Calculated properties

Compound, Space group, Case, Theory, Remark, Mean distance to the nearest neighbour [Å], Distance between the film's outermost nuclei [Å], Shortest distance between two atoms [Å]
monoclinic La2SO6(001) surface, C2/c, 8.1 Å slab, PBE, -, 1.841, 6.558, 1.480
monoclinic Sn2PbSi(010) surface, P21/m, 8.9 Å slab, r2SCAN, -, 2.668, 6.893, 2.617
orthorhombic InGaAlP3(110) surface, C2221, 5.3 Å slab, PBEsol, -, 2.364, 6.534, 2.204
tetragonal FeRu(110) surface, P4/mmm, 7.3 Å slab, PBEsol, doubtful, 2.397, 5.406, 2.374
jervisite (NaScSi2O6), -, "(001) surface plane, 10.3 Å slab", PBEsol, -, 1.703, 9.913, 1.560
trigonal Y3C2Br(11-20) surface, P-3m1, 5.4 Å slab, LDA, -, 2.411, 4.021, 2.219
orthorhombic TaMo2(100) surface, Fmmm, 7.9 Å slab, r2SCAN, -, 2.643, 6.294, 2.555
tetragonal RuAl2(100) surface, I4/mmm, 12.5 Å slab, r2SCAN, -, 2.558, 10.88, 2.471